Calculated properties

[DFT (r2SCAN)] Sc6TeSe5 [P-6m2]: K0 = 84 GPa
[DFT (r2SCAN)] Ag2MgSiSe3S [Pc]: K0 = 53 GPa
[DFT (r2SCAN)] Sr2OsH6 [Fm-3m]: G = 34 GPa, E = 85 GPa
[derived from a search for surface states (r2SCAN)] Tl2CdSnTe4 [I-42m] (remark: may differ on a face or cut of like energy; a narrow gap among heavy atoms, without spin-orbit coupling): surface band gap as a percentage of the bulk gap at the semi-local level = 100 %
[hybrid DFT (HSE06)] NaCoPO4 [Pnma]: calculated minimum direct band gap = 4.95 eV
[DFT (r2SCAN)] ZrTa2C3 [Immm]: net magnetization = 0.00 Bohr magnetons per atom
[DFT (PBEsol)] ZrMnFe [Amm2]: calculated density = 8.18 g/cm3, formation energy ΔEcp relative to the most competing phases = 5 meV/atom, density of states at the Fermi energy = 1.02 per eV per atom
[r2SCAN+rVV10] Cs2SiSe4 [C2/m], neutral Se vacancy: change in net spin moment caused by a single vacancy = 0.00 μB